Computed values

When N_O with an additional F near the a-SiO2/a-InGaZnO4 interface, model 2 (1.5 Å into the a-InGaZnO4 from interface 1) is calculated with HSE06 (remark: one site in one model; an unsure charge correction; includes a wider rearrangement of the stack; its depth differs with its charge; not checked against measurements), the binding energy (positive if bound) relative to interstitial F 7.0 Å into the amorphous InGaZnO4 (Fermi level at the VBM of amorphous InGaZnO4) is -0.16 eV.